HSE06 with spin–orbit coupling run on CdGe2MgP4 in #82, holes finished: S (900 K, doping 1e+18 cm⁻³) = 694 μV/K, S (900 K, doping 1e+19 cm⁻³) = 496 μV/K, S (900 K, doping 1e+20 cm⁻³) = 306 μV/K, S (900 K, doping 1e+21 cm⁻³) = 144 μV/K
r2SCAN with spin–orbit coupling run on BaCuN in C2/c, holes (remark: The undoped crystal's own electrons and holes change the coefficient by 10 μV/K or more up to 10²⁰ per cm³ at 300 K, up to 10²⁰ at 600 K and up to 10²¹ at 900 K, and the second set's often at heavier doping and lower temperature too. Those values, of which some even have their sign reversed, hang on the gap, and on giving electrons and holes the same relaxation time. r2SCAN can close a real gap. HSE06 gives these bands a gap of 0.55 eV) finished: S (900 K, doping 1e+18 cm⁻³) = -75 μV/K, S (900 K, doping 1e+19 cm⁻³) = -73 μV/K, S (900 K, doping 1e+20 cm⁻³) = -41 μV/K, S (900 K, doping 1e+21 cm⁻³) = 97 μV/K